First-principles data

According to rev-vdW-DF2, the cyclic adsorbate cyclo[CH2CH2CH2CH2CHCH] on a Mo(110) slab has a shortest bond from adsorbate C to surface Mo of 2.20 Å, a shortest bond from adsorbate H to surface Mo of 1.98 Å, a longest C-H bond length within the adsorbate of 1.16 Å and a longest C-C bond length within the adsorbate of 1.54 Å.